Task: estimate the DFT-r2SCAN result for a v_Cr⁰ center in bcc chromium metal (32-atom host supercell).
Answer: average outward displacement of the defect's nearest neighbors -0.022 Å and largest host-atom relaxation distance 0.030 Å

Task: estimate the DFT-PBEsol result for a neutral Co vacancy (site 1 of 2) in Zr6Co7Al16 [Fm-3m] (29-atom cell).
Answer: average outward displacement of the defect's nearest neighbors 0.011 Å and largest host-atom relaxation distance 0.035 Å

Task: estimate the DFT-r2SCAN result for a v_Te⁰ center (site 4 of 4) in SnGe4STe4 [Cm, No. 8] (30-atom host supercell).
Answer: average outward displacement of the defect's nearest neighbors -0.219 Å and largest host-atom relaxation distance 0.518 Å

Q: What does PBE+D3(BJ) give for a neutral Nb vacancy in NbOI2 [P1] (32-atom cell)?
A: The average outward displacement of the defect's nearest neighbors is 0.126 Å and the largest host-atom relaxation distance is 0.465 Å.